Calculated properties

amorphous mixed oxide of indium, gallium and zinc in the atomic proportions 1:1:2, In atom (bonded to 5 O; to 6 O without the defect; 3.61 Å from the defect) at interstitial H (charge -1; as a hydroxyl; nearest metals Ga at 2.5 Å, In at 2.7 Å, Ga at 2.8 Å, In at 3.0 Å and Zn at 3.1 Å) by r²SCAN (remark: such values missed their lab check, which had only other elements; a learned potential made the glass; the structure isn't a minimum in HSE06; metals trap two of the electrons, and in HSE06 such forms are almost never as stable as charge +1; includes a lasting rearrangement of the glass) → nuclear quadrupole interaction constant C_Q(¹¹⁵In) 266 MHz, EFG asymmetry parameter η 0.64
gas-phase dissociation AlH3(thf) → AlH3 + THF, thf: tetrahydrofuran by ωB97M-V//ωB97X-D3(BJ) (remark: not checked against measurements) → 0 K bond dissociation energy 1.05 eV
wurtzite AlN [P63mc], Ge on Al's site, charge 0, spin 1/2, about Cs symmetry, nucleus: Al with 4 N at 1.89 to 1.91 Å, 2.94 Å from the atom with the most spin, mean of 2 alike by HSE (remark: this charge is never the stable one) → ²⁷Al C$_Q$ -1.86 MHz, EFG asymmetry parameter η 0.32, local spin population from Voronoi analysis 0.027 electrons, net s-electron spin within the atom's projector augmented-wave sphere -0.001 electrons, d-orbital spin population in the atom's PAW sphere 0.002 electrons
Al/Co-terminated CoAl(110) with one Al atom 2.1 Å below the surface replaced by Ga by r2SCAN+rVV10 on rescaled rev-vdW-DF2 geometries (remark: the same calculation in rev-vdW-DF2 missed its lab check on pure metals; the slab may have a lower magnetic state; run without spin, though it may be magnetic) → substitution energy E$_{sub}$ with GaH$_3$ gas minus 3/2 H$_2$ as the Ga reservoir and solid Al as the Al reservoir -0.93 eV, seg. energy (ref. like site at depth 4.1 Å, negative favors this site) -0.05 eV
amorphous InGaZnO4, one He atom, at one cell's lowest site, centred 2.27 Å from the nearest atom of the undisturbed glass, closest contact He to Ga 2.31 Å by PBE0-D3(BJ) on r2SCAN+rVV10 geometries (remark: not checked against measurements; a learned potential made the glass) → gas insertion energy E$_{ins}$ (w.r.t. the free gas, negative for binding) 0.22 eV
CH$_3$C(O)NC(ads) → CH$_2$C(O)NC(ads) + H(ads) on the Ru(10$\bar{1}$5) surface by RPBE//rev-vdW-DF2 (remark: not checked against measurements) → energy of reaction with all species adsorbed separately -0.08 eV
Si$_{0.5}$Ge$_{0.5}$(100)(2×1) at 1 ML Cl coverage (one Cl on each dimer atom), Si2H6 adsorbed, 1.22 nm² of surface per supercell by rev-vdW-DF2//r2SCAN+rVV10 (remark: not checked against measurements; a lower, reacted state exists; one random arrangement of the alloy) → molecular adsorption energy, E(surface + molecule) − E(surface) − E(molecule) -0.23 eV
amorphous phase of La$_2$Si$_2$O$_7$, reaction La-O + H2O → La-OH + H-O of one molecule with one La-O bond, one typical site: 2.43 Å bond, attacked La with 8 O neighbors, leaving O with 1 Si and 2 La neighbors, angles to the bond 108° and 157° by r2SCAN+rVV10 (remark: a learned potential made the glass; other bonds change too; rough, as the saddle's unstable mode wasn't resolved) → ZPE(TS) − ZPE(free gas) − ZPE(empty glass) 0.07 eV
Al(N(CH3)3) adsorbed on Mo(110) by r2SCAN+rVV10//rev-vdW-DF2 (remark: the same calculation in rev-vdW-DF2 missed its lab check) → reaction energy to form it from solid aluminum and gaseous CH$_4$, NH$_3$ and H$_2$ 0.80 eV
amorphous In-Ga-Zn oxide (In:Ga:Zn = 2:2:1), Ga atom (bonded to 4 O; 3.47 Å from the defect) at interstitial H (charge -1; as a hydroxyl; nearest metals Zn at 2.4 Å, In at 2.7 Å, In at 2.8 Å, Ga at 2.9 Å and In at 3.1 Å) by r²SCAN (remark: not checked against measurements; a learned potential made the glass; metals trap two of the electrons, and in HSE06 such forms are almost never as stable as charge +1; without the cell's charged background, about 0.2 eV higher per unit of positive charge; with the core hole its sign may differ) → initial-state gallium 1s core-electron binding energy minus its mean value in the film without defects -0.25 eV, Ga 1s binding energy shift in the initial-state approximation, relative to the same atom without the defect -0.04 eV
B1 MgO, beryllium substituting for magnesium by DD-RSH-CAM → spectral width of the emission at T = 300 K (e⁻ capture, initial q = +1) 0.82 eV
Zr-alloyed Cu(111), with a top-layer Zr fraction of 0.25 by GGA-PBEsol (remark: the added element's arrangement is assumed) → work function 3.50 eV
the aqueous equilibrium [MoO(OH)(H2O)4]²⁺ ⇌ [MoO(OH)2(H2O)3]⁺ + H⁺ by r2SCAN-D4/SMD//B3LYP-D4 with no outer waters and a literature proton hydration energy (remark: the same calculation in ωB97M-V/SMD missed its lab check; the method's mean absolute error on like measurements is 4.0 log units) → pK_a at 25 °C -8.2
Ir(CO)$_3$⁺ + SiH$_3$ dissociation channel of isolated Ir(SiH$_3$)(CO)$_3$⁺ by ωB97M-V//ωB97X-D3(BJ) (remark: not checked against measurements) → ΔE$_{diss}$(0 K) 2.54 eV
amorphous mixed oxide of indium, gallium and zinc in the atomic proportions 4:1:1, O atom (bonded to 2 In, 1 Ga and 1 Zn; 3.04 Å from the defect) at an O vacancy holding two H (charge +2; as one H on metal and a hydroxyl; the missing O was bonded to 2 In, 1 Ga and 1 Zn; nearest metals In at 1.6 Å, Ga at 2.4 Å, In at 2.5 Å, Zn at 2.8 Å and In at 3.7 Å) by r²SCAN (remark: such values missed their lab check; a learned potential made the glass; the sign means little, as η is near 1) → ¹⁷O quadrupolar coupling constant C_Q -1.97 MHz, EFG asymmetry parameter η 0.99
CHF3 adsorbed on dried amorphous SiO2, with strained, exposed Si and 1.4 free OH per nm², coverage 0.69 per nm², intact by r2SCAN+rVV10 (remark: this method missed its lab check; one small patch, and a learned potential made the glass; the surface is metastable, as it has a lower form) → adsorption energy, defined as E(adsorbate/surface) − E(surface) − E(free adsorbate) -0.45 eV
polar orthorhombic (Pca21) Hf0.5Zr0.5O2 with La on 6.25% of the cation sites, Ti on 3.12% of the cation sites and compensating vacancies on 1.56% of the O sites, stress-free, one quasi-random Zr15Hf14La2TiO63 cell, lowest unconstrained path found for polarization reversal in 32 formula units by r2SCAN+rVV10 → V‡ per cation site 34.15 Å3, calculated bandgap (at the transition state) 3.44 eV
Ga-substituted wurtzite Al$_{0.67}$Sc$_{0.33}$N (16.7% cation-site substitution), ε = -2% (biaxial), (0001) film, Al$_{24}$Sc$_{16}$Ga$_8$N$_{48}$ SQS supercell, collective wurtzite-to-wurtzite inversion via the layered-hexagonal geometry by GGA-PBEsol → ferroelectric polarization P$_s$ along c, half of the total reversal 2P_s 124.3 μC/cm2
clean silicon (001) 2×1 surface with one gallium atom just beneath the site, reaction PH3(g) → PH2* + H* (dissociative adsorption) at the two atoms of one dimer (bare Si and bare Si), slab model with a 2.36 nm² lateral cell by transition-state theory on HSE06-D3(BJ)//r2SCAN+rVV10 (remark: r2SCAN+rVV10 missed its lab check on barriers; the adsorbed state is at another site) → log10 of the surface reaction rate constant in s⁻¹, starting from the adsorbed state, at 400 °C 6.7, log10 of the surface reaction rate constant in s⁻¹, starting from the adsorbed state, at 600 °C 8.0, log10 of the surface reaction rate constant in s⁻¹, starting from the adsorbed state, at 800 °C 8.8, log10 of the surface reaction rate constant in s⁻¹, starting from the adsorbed state, at 1000 °C 9.4
β-ZrF4(100), reaction Zr(THF)* + THF(g) → Zr(THF)2* at a top Zr atom (originally bonded to 6 F), 1.54 nm² cell by HSE06-D3(BJ)//r2SCAN+rVV10 (remark: not checked against measurements) → ligand-uptake reaction energy -0.81 eV
Ta(CH$_3$)$_3$Cl$_2$ adsorbed on the (110) facet of Al$_3$Ta with Al as the terminating layer by optB88-vdW//rev-vdW-DF2 (remark: the same calculation in rev-vdW-DF2 missed its lab check on binding energies; an adsorbed state has a lower form, perhaps behind a barrier) → harmonic ΔG$_{ads}$ at 200 °C, 10 Pa 0.61 eV, harmonic ΔG$_{ads}$ at 300 °C, 10 Pa 0.87 eV, harmonic ΔG$_{ads}$ at 400 °C, 10 Pa 1.12 eV
Si(111) capped by a monolayer of F, one on each topmost Si, etch step (*Si)3SiF + F2(g) → (*Si)2SiF2 + *SiF (F2 breaking the Si-Si back bond), periodic surface cell, 1.15 nm² in area by r2SCAN+rVV10 → change in zero-point energy from the separated reactants to the product 0.08 eV
gas-phase reaction Mo(CO)5 + Si(OH)2(OSiH3)2 → MoH(OSi(OH)(OSiH3)2)(CO)5, second reactant: a molecular model of a geminal silanol; surface modeled: silica by PW6B95-D3(BJ)//ωB97X-D3(BJ) (remark: not checked against measurements) → heat of reaction ΔH at 298 K -13.0 kJ/mol
amorphous mixed oxide of indium, gallium and zinc in the atomic proportions 2:1:1, In atom (with a share of the trapped electrons; neighbours O at 2.11, 2.18, 2.18 and 2.30 Å; nearest metal In at 2.89 Å; 2.71 Å from the defect) at interstitial H (charge -1; as a hydroxyl; nearest metals Ga at 2.4 Å, Ga at 2.7 Å, In at 2.7 Å, Ga at 2.8 Å and Ga at 3.1 Å) by HSE06 on r2SCAN geometries (remark: such values missed their lab check, which had only other elements; a learned potential made the glass; the structure isn't a minimum in HSE06; it may ionize in a larger cell; metals trap two of the electrons, and in HSE06 such forms are almost never as stable as charge +1) → nuclear quadrupole interaction constant C_Q(¹¹⁵In) 271 MHz, EFG asymmetry parameter η 0.50